Computed values

rev-vdW-DF2 predicts that Al(C2H5)3Br* + ZrBr3* → Al(C2H5)2Br* + Zr(C2H5)Br3* on the Al-terminated D023 ZrAl3(110) surface (remark: this method puts whole depositions too far uphill) has a reaction energy with each species adsorbed separately of -1.08 eV.
DD-PBE0 on HSE06 geometries predicts that C substituting for Al paired with Cl substituting for O in sapphire (Al2O3) (charge +1, spin 1/2, about C1 symmetry, nucleus: Al with 6 O at 1.81 to 2.04 Å, 3.03 Å from the atom with the most spin) (remark: the isotropic part lacks core polarization) has a ²⁷Al isotropic hyperfine coupling constant of 17.6 MHz and a ²⁷Al anisotropic hyperfine constant b (A∥ = a + 2b) of 1.72 MHz.
PBEsol on r²SCAN+rVV10 geometries predicts that a shorted capacitor of polar (Pca21) Hf0.5Zr0.5O2 (111) between Rh(111) electrodes (6 cation planes thick, ordered alloy, fcc Rh strained to fit the film, abrupt single-domain model, polarization counted from cubic fluorite, with 1 O removed for each outermost cation at its top interface) (remark: not checked against measurements; such voltages were far off in lab checks, mostly with the wrong sign) has a top-minus-bottom electron barrier asymmetry at D = 0, expressed as a voltage of -0.45 V.
RPBE on r²SCAN geometries gives dissolved Zr in AuAl2 [Fm-3m] (rich limits set by the pure elements or spontaneous vacancies, ignoring other compounds) (remark: the same calculation in r2SCAN missed its lab check) an activation energy for Al-vacancy-mediated diffusion at equilibrium under Au-rich conditions, referenced to the most stable site of 1.41 eV and an equilibrium activation energy Q for diffusion via Al vacancies in the Al-rich limit, measured from its lowest-energy site of 2.04 eV.
rev-vdW-DF2 predicts that an ordered monolayer of the carboxylic acid C19H38O2 (R-COOH → RCOO* + ½ H2, R = octadecyl) on clean NiAl(110) surface (4.33 × 10¹⁴ molecules/cm², 1 per cell) (remark: this kind of calculation missed its lab check) has a z_max(molecules) − z_max(uncoated surface), excluding H atoms of 20.1 angstrom.
PBEsol ΔSCF on r²SCAN+rVV10 geometries predicts that a C atom (in C5H7O2; bonded to H and 2 C, and to C of the surface) of reacted acetylacetone (enol) (split into C5H7O2 (on C and Si) and H (on C)) on clean 4H-SiC(11-20) surface (coverage 0.93 × 10¹⁴ cm⁻²) (remark: not checked against measurements; other products may be lower) has a ΔBE(C 1s) vs. C bonded to H and 2 C in Hacac(g) of -0.38 eV.
RPBE//r²SCAN+rVV10 gives the etch step (*Ge)(*GeH)GeBr2 + Br2(g) → (*GeH)GeBr3 + *GeBr (Br2 breaking the Ge-Ge back bond; once the site has reacted with 1 HBr) on Ge(110), with one H on each top Ge atom (1.36 nm² cell) (remark: not checked against measurements) an adsorption energy of the unreacted molecule (negative = exothermic) of 0.00 eV and a ΔE from the separated reactants to the product of -2.44 eV.
LC-ωPBE gives a C dangling bond (backed by three Si) near the interface of SiO2 on the polar faces of 4H-SiC (model 2) (0.8 Å into the 4H-SiC from interface 2, the C face, (000-1), of 4H-SiC against SiO2, total charge 0, reaction: C• + H2 → C-H + H) (remark: one path at one site in one model; the start is hardly a minimum; the same calculation in HSE06 missed its lab check) an activation barrier in the forward direction of 0.07 eV and a total-energy change from initial to final state of -0.34 eV.
r²SCAN gives an O atom (bonded to 1 In and 2 Zn; to 1 In and 3 Zn without the defect; 3.45 Å from the defect) at interstitial H (charge +1; as a hydroxyl; nearest metals Zn at 2.3 Å, In at 2.7 Å, Zn at 2.8 Å, In at 2.9 Å and Zn at 3.0 Å) in a-In-Zn-O (cation ratio In:Zn = 1:2) (remark: not checked against measurements; a learned potential made the glass; includes a lasting rearrangement of the glass; without the cell's charged background, about 0.2 eV higher per unit of positive charge; with the core hole its sign may differ) an initial-state O 1s binding energy relative to the average for oxygen in the defect-free film of -0.28 eV and an O 1s binding energy shift without final-state effects, relative to the same atom in the absence of the defect of 0.05 eV.
rev-vdW-DF2 predicts that CH2OH(ads) on Ru(0001) precovered with cyclopentadienyl (Cp) groups at 1.9 per nm² (surface cell area 1.59 nm²) has a q_Bader(ads) of -0.32 e, a ΔWF on adsorption of -0.12 eV and a highest harmonic vibrational frequency of the adsorbate of 3417 1/cm.
binary-encounter-Bethe (BEB) theory on G0W0 levels//ωB97X-D3(BJ) predicts that gaseous Ni(CO)3(NH3) (name: amminetricarbonylnickel) (remark: not checked against measurements) has a total ionization cross section at an incident electron energy of 50 eV of 14.7 Å², a total ionization cross section at an incident electron energy of 70 eV of 16.4 Å², a total ionization cross section at an incident electron energy of 100 eV of 17.0 Å², a total ionization cross section at an incident electron energy of 200 eV of 15.1 Å², a total ionization cross section at an incident electron energy of 500 eV of 9.86 Å² and a total ionization cross section at an incident electron energy of 1000 eV of 6.28 Å².
r²SCAN with half a core hole predicts that an O atom (neighbours In at 2.12 Å (which has 6 O), In at 2.17 Å (6 O), In at 2.20 Å (5 O), In at 2.24 Å (7 O)) in a-In-Ga-O (cation ratio In:Ga = 3:1) (pristine, quenched model 6, 1 eV broadening, energies calibrated against the measured ZnO peak) (remark: not checked against measurements; a learned potential made the glass) has an oxygen K-edge photoabsorption cross section at peak 1 of 3 of 1.27 Mb, a σ_peak (O K-edge, 2nd of 3 peaks) of 1.08 Mb and an O K-edge absorption cross section at the 3rd of 3 peaks of 1.01 Mb.
LAK on r²SCAN geometries gives an H atom (of a hydroxyl; nearest O at 0.994 and 1.62 Å; its O has Ga at 1.91 Å (which has 4 O), Ga at 2.27 Å (6 O), In at 2.59 Å (6 O)) at an O vacancy holding two H (charge +2; as one H on metal and a hydroxyl; the missing O was bonded to 2 In and 1 Ga; nearest metals Ga at 1.9 Å, In at 2.3 Å, In at 2.4 Å, In at 3.4 Å and Ga at 3.5 Å) in a-In-Ga-O (cation ratio In:Ga = 1:2) (remark: such values missed their lab check, which had only other elements; a learned potential made the glass; includes a lasting rearrangement of the glass) a quadrupolar coupling C_Q(²H) of 0.204 MHz and a quadrupolar asymmetry parameter ηQ of 0.10.
HISS predicts that a substitutional Ge atom paired with a substitutional Te atom in Si-I (μ_tot(q = +1) = 1 μB, μ_tot(q = 0) = 0 μB) (remark: depends on the cell's size; from an extrapolated curve; such barriers missed their lab check, and real ones can be far lower) has a classical barrier for electron capture at charge state +1 (configuration-coordinate diagram) of 0.32 eV.
LDA predicts that rock-salt CaO with 2 Mg for Ca in 16 formula units (one quasi-random cell, stress-free, space group Fmmm, pseudocubic axes a ≤ b ≤ c, single domain at 0 K and fixed strain) (remark: not checked against measurements) has a large-signal εr (E ∥ c, ±1 MV/cm) of 16.8, a ΔPc at 1 MV/cm of 1.40 μC cm⁻² and a charged energy density for a c-axis field of 1 MV/cm of 0.70 J/cm³.
RPBE//r²SCAN+rVV10 predicts that the reaction HCl(g) → HCl(surface, split or whole) on rearranged form of hydroxylated tetragonal SrTiO3(001), SrO-ended, with OH that bridge two Sr and lattice OH, after adsorbing 0.8 HCl per nm² (1.21 nm² cell) (remark: not checked against measurements; a rebuilt layer, which a real surface needn't reach) has an average reaction energy from zero to this coverage of -1.54 eV.
r²SCAN ΔSCF on r²SCAN+rVV10 geometries gives a surface Hf atom (bonded to 6 O, and to F of the adsorbate; 1.8 Å below the adsorbate-free surface's top heavy atom) beside intact adsorbed TiF4 on amorphous HfO2 with 6.7 OH groups/nm² (coverage 0.84 × 10¹⁴ cm⁻²) (remark: its lab check passed, but had no case like this; one small patch, and a learned potential made the glass; partly dissociated, with a bond stretched by over 18%; its calibration, in a metal, may not carry over; a bond of the surface opens; less sure for a transition metal in a compound) a Hf 4f7/2 binding energy (referenced to the vacuum level of the adsorbate-free surface, calibrated to one measured line) of 21.22 eV.
r²SCAN gives an O atom (bonded to 3 In and 1 Ga; 2.75 Å from the defect) at an O vacancy holding two H (charge +2; as one H on metal and a hydroxyl; the missing O was bonded to 3 In and 1 Ga; nearest metals In at 2.1 Å, In at 2.2 Å, Ga at 2.4 Å, In at 2.4 Å and Ga at 3.7 Å) in amorphous indium gallium zinc oxide with an atomic ratio of In:Ga:Zn = 3:2:1 (remark: such values missed their lab check; a learned potential made the glass) an oxygen-17 quadrupolar coupling C_Q of -1.51 MHz and a quadrupolar asymmetry parameter ηQ of 0.30.
HSE06 ΔSCF predicts that an O atom (bonded to 3 Al at 1.76 to 1.94 Å; 5.4 Å from the defect's centre; 2.9 Å into the amorphous Al2O3 from the interface at the Si face (0001) of 4H-SiC) at interstitial H (charge +1; 4.0 Å into the amorphous Al2O3 from the interface at the Si face (0001) of 4H-SiC) in a stack of Al2O3 layer on the 4H-SiC(0001) surface (remark: atoms' shifts narrowly missed their lab check; one small model of the interface) has a ΔEB(O 1s) relative to the same atom in the defect-free system of 0.33 eV.
r²SCAN on HSE06 geometries gives Cl substituting for O paired with Sr substituting for Zr in monoclinic ZrO2 (charge -2, spin 1/2, on the O site with 3 Zr at a mean 2.09 Å, about C1 symmetry, nucleus: Zr with 6 O at 2.03 to 2.30 Å and 1 Cl at 2.49 Å, with the most spin) (remark: not checked against measurements) a ⁹¹Zr nuclear quadrupole coupling constant (NQCC) of 37.9 MHz.
r²SCAN with semicore states predicts that a Zn atom (bonded to 5 O at 1.98 to 2.21 Å) in amorphous In-Zn oxide (In:Zn = 2:1) (defect-free, quenched sample 3) (remark: such values missed their lab check; a learned potential made the glass) has a ⁶⁷Zn NMR quadrupolar coupling parameter C_Q of -12.5 MHz.
PBE0-D3(BJ)/SMD//B3LYP-D4 predicts that the aqueous cleavage of the Hf-O bond of HfF3-OSi(OH)3 (a cluster model of a silicate of Hf) by H2O2 (keeping its O-O bond) (3 further explicit waters, etchant at 1 mol/L, a path on which the metal first binds the new group) (remark: this method missed its lab check; includes the metal's uptake of water; the metal may hold too few waters; forms with a further bridge, which can be much lower, were left out) has a ΔG‡ of TS2 (2 H transfers) measured from the separated reactants at 25 °C of -30.7 kJ mol⁻¹ and a Gibbs free energy of TS3 (Hf-O bond cleavage) relative to the separated reactants at 25 °C of -20.6 kJ mol⁻¹.
PW6B95-D3(BJ)//ωB97X-D3(BJ) predicts that the Al(CH3)2Cl·(CH3)3CNH2 adduct preceding gas-phase protolysis to Al((CH3)3CNH)(CH3)Cl and CH4 (total electron spin 0) (remark: not checked against measurements) has a ΔH_298 with respect to the isolated reactants of -127.3 kJ mol⁻¹.
rev-vdW-DF2//r²SCAN+rVV10 gives HNMe2 adsorbed on zinc-blende ZnS(110), with one H2S for each top Zn, a third of them split into SH and H (coverage 0.82 per nm², reacted: C2H8N (with H from the surface, unbound)) (remark: not checked against measurements; the surface is metastable, as it has a lower form; other products may be lower) an E_ads for reactive adsorption from the gas phase (negative if exothermic) of -1.15 eV.